DFT results

- D022 TaAl3 in #139, (100) surface, 15.3 Å thick: RPBE (remark: doubtful: it includes the strain energy of another functional's geometry) surface energy 1.93 J/m2
- 3R-CaSi2, (10-11) surface, 16.1 Å thick: SevenNet-0 (machine-learned potential) surface energy 0.71 J/m2